With rev-vdW-DF2//r2SCAN+rVV10, we obtain for the reaction O(surface) + 2 HCl(g) → 2 Cl(surface) + H2O(g) on MgO(100), initially unterminated, after 2.8 O/nm² were exchanged for 2 Cl each (lateral cell area of 1.41 nm²) (remark: not checked against measurements; a rebuilt layer, which a real surface needn't reach) a cumulative average reaction energy up to this coverage, starting from zero of -0.99 eV and an avg. reaction energy, initial coverage 0.7 nm⁻², final coverage as stated of -1.10 eV.